According to r2SCAN, Cu on Co's site in fluorite-type CoSi2 (Fm-3m) (remark: not checked against measurements) has a relaxation volume of 3.2 Å3, a dE_f/dε for biaxial strain in the (001) plane, tension positive of -31 meV/% and a slope of defect formation energy vs. axial tensile strain, uniaxial stress in the [100] direction of -10 meV/%. At the PBEsol level, Ni2B (I4/mcm) (r2SCAN structure) shows a v_F (Fermi-surface average) of 3.88 ×10⁵ m/s. At the HSE06 (partly with r²SCAN force constants) + T-matrix and Boltzmann transport level, a Br-on-O substitution in MgO (No. 225) (charge state +1, free-carrier scattering neglected) (remark: the same calculation in r2SCAN missed its lab check on dopants that give free carriers; the defect's scattering is probably a little low) shows a critical defect density n_c for a 10% loss of lattice thermal conductivity (LTC) at 300 K of 2e+19 per cm³ and a critical defect density n_c for a 50% loss of lattice thermal conductivity (LTC) at 300 K of 3.4e+20 per cm³. At the HSE06 on r²SCAN geometries level, an H atom (neighbours Ga at 1.58 Å (which has 3 O); nearest O at 2.77 and 2.84 Å) at an O vacancy holding one H (charge +1; as H on metal; the missing O was bonded to 1 In, 1 Ga and 1 Zn; nearest metals Ga at 1.5 Å, Zn at 2.4 Å, In at 3.3 Å, Zn at 3.4 Å and Zn at 3.4 Å) in InGaZnO4 (amorphous, low density, 5.24 g/cm³) (remark: such values missed their lab check, which had only other elements; a learned potential made the glass) shows a ²H C_Q of 0.069 MHz and an asymmetry η_Q of the quadrupole coupling tensor of 0.12. According to r2SCAN, Si2N2O/Si(001) interface with a nearby nitrogen vacancy (site in the amorphous Si2N2O film, 3.2 Å off interface 2, CN = 3 (Si)) (remark: one site in one model; the same calculation in HSE06 missed its lab check) has an ε(+1/-1) − E_VBM, Si of 0.70 eV. According to RPBE-D3//r²SCAN+rVV10, AlMe2Cl adsorbed on bare rutile GeO2(110) (coverage 0.93 × 10¹⁴ cm⁻², molecular state) (remark: not checked against measurements; depends on the slab's thickness; at best metastable, as a reacted form is lower in r2SCAN+rVV10) has an adsorption energy referenced to half a gas-phase [AlMe2Cl]2 molecule of -1.32 eV. According to r²SCAN+rVV10, a single Ta adatom on TiN(111), with a full layer of NH in the places of the next N (remark: this method missed its lab check on metal adatoms; an idealized termination; one such structure, met by chance) has an adsorption energy relative to the gas-phase atom after incorporation into or restructuring of the surface of -8.353 eV. According to r²SCAN+rVV10, the reaction Si-Si + HF → Si-F + H-Si of one molecule with one Si-Si bond in amorphous Si44O66 cell representing SiOₓ at x = 1.5 (single site chosen for a low-energy TS: bond length 2.42 Å, Si under attack bound to 2 O and 2 Si, departing Si bound to 2 O and 2 Si with angles of 101°, 105° and 125° to that bond) (remark: this method missed its lab check on reaction energies; the glass is a bond-switching model) has a reaction free energy (25 °C, 1 bar of each gas) of -1.39 eV, a reaction free energy (400 °C, 1 bar of each gas) of -0.81 eV and a reaction free energy (900 °C, 1 bar of each gas) of -0.05 eV. At the r²SCAN+rVV10 level, zinc-blende-type GaN alloyed with Gd at a cation fraction of 25% (fully relaxed, single Ga36Gd12N48 SQS) (remark: not checked against measurements) shows an E − E_wz of 74.5 meV per formula unit. At the HSE06 on r²SCAN+rVV10 geometries level, an α-In2Se3-type Ga2Se3 monolayer (in a form with sixfold metals and the middle anion centred (AbCaB), on the polar form's lattice) (remark: not checked against measurements) shows an energy relative to the polar phase of 515.83 meV per 5-atom cell. According to r²SCAN+rVV10, silicon-doped wurtzite Al0.75Sc0.25N (6.25% of the cation sites) with 2.08% compensating cation vacancies ((0001) growth plane, +3% biaxial strain, disorder represented by a single quasi-random Al32Sc12Si3N48 supercell) has a density of 3.266 g/cm³, an effective frequency of polar phonons polarized perpendicular to c of 581 cm^-1 and an effective polar phonon frequency along c of 453 cm^-1. At the r2SCAN level, the fcc Ir Σ9 (221)[1-10] symmetrical tilt grain boundary containing C (interstitial segregant, 1.13 atoms/nm² of boundary) shows a nearest-neighbour C–Ir spacing (minimum) of 2.02 angstrom, a Bader charge on the carbon solute of -0.55 e and a solute-induced expansion normal to the boundary (relative to the clean boundary) of 0.04 angstrom. At the PBEsol level, In-doped layered hexagonal AlN (4.17% of cation sites, layers held flat) (fully relaxed, single Al46In2N48 SQS) (remark: not checked against measurements) shows an E − E_wz of 213.4 meV per formula unit. According to r2SCAN, an added nitrogen atom in amorphous W2N (averaged over structural models) (remark: not checked against measurements; the glass itself settled at a site, which makes this unsure; a learned potential made the glass) has a zero-point correction to the solution energy at the most stable site (from N2 gas) of 0.02 eV. According to ωB97M-V//PBE0-D3(BJ), the gas-phase reaction PbEt4 → PbEt3 + Et has a ΔH_diss(298 K) of the bond of 217.3 kJ mol⁻¹, a ΔG (298 K, 1 bar) of 164 kJ mol⁻¹, a ΔG (500 K, 1 bar) of 126 kJ mol⁻¹ and a ΔG (700 K, 1 bar) of 87 kJ mol⁻¹. According to r2SCAN, the F-P pair (F on Cu's site and P on Cu's site) in Cu (No. 225) (108-atom host supercell) (remark: not checked against measurements; the two sharing one site, which wasn't tried, may be lower; only an order of magnitude, with no vibrational entropy) has an equilibrium log₁₀[c_pair/(c_1 c_2)] in dilute solution at 100 °C (c_1 and c_2 for unpaired atoms, all concentrations per host atom) of 3.9 and an equilibrium log₁₀[c_pair/(c_1 c_2)] in dilute solution at 400 °C (c_1 and c_2 for unpaired atoms, all concentrations per host atom) of 2.1. At the DD-r²SCAN level, the Cu–Al complex (Cu_{i}–Al_{Si}) in diamond cubic Si (No. 227) (lowest-energy structure taken separately for each charge) shows a relaxation volume in charge state 0 of 9.7 Å3, a formation energy sensitivity to equibiaxial tensile strain in the (001) plane for the defect with charge 0, ∂E_form/∂ε of -76 meV/%, a strain derivative of the defect formation energy for uniaxial stress along [110] (tensile strain positive), charge state 0, minimum over defect orientations of -45 meV/% and a rate of change of the formation energy with uniaxial-stress tensile strain along [110], q = 0, highest value over orientations of -26 meV/%. At the ωB97M-V//ωB97X-D3(BJ) level, SiH(SiH3)2⁺ formation from gas-phase Si3H8 (e⁻ + Si3H8 → SiH(SiH3)2⁺ + H + 2e⁻) (remark: not checked against measurements) shows a 0 K thermochemical limit for the reaction of 10.94 eV. At the DD-r²SCAN level, interstitial N in cubic diamond (C) (lowest-energy structure taken separately for each charge) shows a defect relaxation volume in charge state +1 at E_F = E_VBM of 9.8 Å3, a V_rel (q = +1, E_F = CBM) of 10.6 Å3, a minimum dE_f/dε over defect orientations for biaxial tensile strain in the (001) plane, q = +1, E_F at the VBM of -732 meV/%, a maximum dE_f/dε over defect orientations for biaxial tensile strain in the (001) plane, q = +1, E_F at the VBM of -161 meV/%, a rate of change of the formation energy with uniaxial-stress tensile strain along [110], q = +1, Fermi energy at the valence band edge, lowest value over orientations of -362 meV/% and a max. dE_f/dε over orientations (uniaxial stress ∥ [110], tensile ε > 0, q = +1, E_F = E_VBM) of -61 meV/%. According to ωB97X-D3(BJ), the gas-phase insertion RhCl(CO)2 + SiF2 → Rh(SiClF2)(CO)2 has a reacting Rh-Cl bond length in reactant 1 of 2.24 angstrom, a MBO(Rh–Cl) for the reacting bond in the first reactant of 0.84 and a Rh partial charge in the first reactant (Hirshfeld scheme) of 0.27 e. At the HSE06 + transition-state theory with a kT/h prefactor level, regular O site near the interface between amorphous InGaZnO4 and amorphous SiO2 on top of it (0.3 Å into the amorphous SiO2 from interface 1, total charge +1, reaction: O-H → H on another O, sought towards the channel's middle) (remark: one path at one site in one model; not checked against measurements) shows a common logarithm of the forward rate coefficient in s⁻¹, with zero-point correction, at 125 °C of 7.1, a common logarithm of the forward rate coefficient in s⁻¹, with zero-point correction, at 400 °C of 9.7, a log10 of the ZPE-corrected reverse rate constant in s⁻¹ at 125 °C of 1.0 and a log10 of the ZPE-corrected reverse rate constant in s⁻¹ at 400 °C of 6.1. At the HSE06 ΔSCF on r²SCAN geometries level, an Al-on-Zr substitution in monoclinic ZrO2 (No. 14) (charge -1, atom: O with 1 Al at 2.04 Å and 3 Zr at 2.14 to 2.29 Å, 2.0 Å from the defect) (remark: such values missed their lab check) shows an O 1s XPS chemical shift vs. the equivalent site in the defect-free crystal of -0.47 eV and an O 1s binding energy minus its site-averaged value in the defect-free lattice of -0.22 eV. According to DD-PBE0 on HSE06 geometries, a N-on-Si antisite in β-Si3N4 (charge 0, spin 1/2, about C1 symmetry, nucleus: Si with 4 N at 1.71 to 1.79 Å, 2.8 Å from the atom with the most spin) (remark: the isotropic part lacks core polarization) has a ²⁹Si isotropic hf coupling (A_xx + A_yy + A_zz)/3 of -16.2 MHz and a ²⁹Si anisotropic hyperfine parameter b (with A∥ = a + 2b) of -1.78 MHz. According to B3LYP-D4/C-PCM, the intermediate in the aqueous cleavage of the Si-N bond of Si(NH2)3-NH2 (a cluster model of silicon nitride) by H2O2 (keeping its O-O bond) (3 further explicit waters, etchant at 1 mol/L, associative path; at this point: adduct) has an internuclear distance of the scissile Si–N bond to the leaving group of 2.027 angstrom, a length of the new Si-O bond of 1.807 angstrom and a ∠(new bond, bond to LG) of 175 deg.